{"formula": "4H-SiC", "sg": "P63mc", "case": "interstitial C next to interstitial O, 4H polytype, charge -2, C1 symmetry, atom: the defect's O, with 1 C and 3 Si as neighbours", "xc": "r2SCAN meta-GGA", "single-atom (Einstein) wavenumber (stiffest axis, with all other atoms held) [cm-1]": 780, "single-atom (Einstein) wavenumber (middle axis, with all other atoms held) [cm-1]": 614, "single-atom (Einstein) wavenumber (softest axis, with all other atoms held) [cm-1]": 566}